Simulation summary

crystal	symmetry	case	method	volume per atom [Å³/atom]
Sn4Si9C	Cm, #8	ε_[001] = -1.6%, uniaxial	GFN1-xTB (tight binding)	21.0
Hf3Ti2Se9Te	P3m1, #156	ε_[11-20] = -4.5%, uniaxial	rev-vdW-DF2	23.4